DFT results

We ran r2SCAN, for its lowest face on Cu2F12Sr3 in Ia-3d and found that its γ_s is 0.47 J/m² and its ionisation energy (IE) for this crystal face is 8.12 eV.

When an interstitial hydrogen atom in L12 Fe3Ga is calculated with DFT (r2SCAN), the H–host binding energy for a single guest atom is 0.18 eV, the ΔV on adding one H atom is 1.6 Å³, the total magnetic moment of the cell with one extra H atom relative to the pristine cell is -0.26 μB and the drop in the cell's total magnetization with one H atom added is 0.26 μB.

When In14La16O48RuSn in P-1 is calculated with r2SCANh, the calculated E_g^SOC is 1.88 eV and the ΔE vs. competing phases is 15 meV atom⁻¹.

We ran DFT (r2SCAN) on La3Co4Si2B2Br in P4/mmm and found that its incompressibility is 77 GPa.